Simulation summary

Y2NiF8 (C2/m, monoclinic); PET-OMat-S (machine-learned potential); softest optical mode frequency at q = 0 (negative if unstable): 102.7 cm^-1
ordered Hf0.5Ti0.5Ga2Al3 (I-42m, tetragonal); GGA-PBEsol; formation energy from the elements: -0.2 eV/atom
Sr2B2S5 (P1, triclinic), neutral S_i, 36-atom host supercell, chemical potentials taken from the elemental phases; MACE-MPA-0 (machine-learned potential); defect formation energy: 0.2 eV
Rh2InSn(100) (I4/mmm, tetragonal), 8.7 Å thick; rev-vdW-DF2; D(E) averaged from about 0.2 eV below to about 0.2 eV above E_F: 0.570 states/eV per atom
NiAgCuAl4 (Pm); HSE; D(E) averaged from about 0.4 eV below to about 0.4 eV above E_F: 0.263 states/eV per atom; energy of mixing ΔE_mix (reference states: Ag2CuAl4 and Ni2CuAl4, both in space group R3m): 35.60 meV atom⁻¹
Pt6Ni2Al(001) (C2/m, monoclinic), 7.7 Å thick; GGA-PBEsol; surface energy: 2.5 J/m²
LaTi2AlO6 (Pmc21), neutral Al vacancy, 40-atom cell; r²SCAN; D(E) averaged from about 0.4 eV below to about 0.4 eV above E_F: 0.387 states/eV per atom
ordered Ge0.8125Si0.1875 (R3m, rhombohedral), Pb_Ge (site 9 of 13), 1 in every 39 substituted; HSE; theoretical max. energy gap near E_F: 0.734 eV; theoretical energy gap between occupied and unoccupied states: 0.734 eV
AgPtAu2Al4 (P21, monoclinic); MS1; D(E) averaged from about 0.4 eV below to about 0.4 eV above E_F: 0.175 states/eV per atom
HfAgZn14 (Amm2), neutral Ag-on-Zn antisite (next to 12 Zn), 32-atom cell; GGA-PBEsol; D(E) averaged from about 0.4 eV below to about 0.4 eV above E_F: 0.292 states/eV per atom
CaWO4 (I41/a), (101) surface, 4.7 Å film; GGA-PBEsol; ionisation energy: 7.4 eV
NbSnPtS6 (P3m1, trigonal), Al_Pt, 1 in every 4 substituted; rVV10; D(E) averaged from about 0.4 eV below to about 0.4 eV above E_F: 0.451 states/eV per atom